First-principles data

Calculations on a neutral Te vacancy in Zn2SeTe (P3m1) (36-atom cell) with PBE0 yield a calculated largest E_g near the Fermi energy of 2.537 eV and a calculated ε(lowest unoccupied) − ε(highest occupied) of 2.537 eV. In experiments on undoped ZnSe0.5Te0.5 (alloy, F-43m), the band gap is 2.3 eV. Calculations on Ag substituting for Mg (site 1 of 2) in Mg4ZnO5 (C2/m) (1 in 12) with r2SCAN yield a calculated largest E_g near the Fermi energy of 2.228 eV and a calculated ε(lowest unoccupied) − ε(highest occupied) of 0.544 eV. With PBE+D3, we obtain for orthorhombic ordered Mg0.5Zn0.5O (No. 38) a calculated largest E_g near the Fermi energy of 1.780 eV and a calculated ε(lowest unoccupied) − ε(highest occupied) of 1.780 eV. In the lab, Mg0.5Zn0.5O (alloy) shows a band gap of 4.5 eV (film). Calculations on a neutral missing As atom (site 1 of 7) in monoclinic Ga3Al4As7 (No. 8) (42-atom supercell) with LDA (remark: doubtful: the moment doesn't fit the electron count, so bands are partly filled on this k-mesh) yield a calculated largest E_g near the Fermi energy of 0.345 eV and a calculated ε(lowest unoccupied) − ε(highest occupied) of 0.000 eV.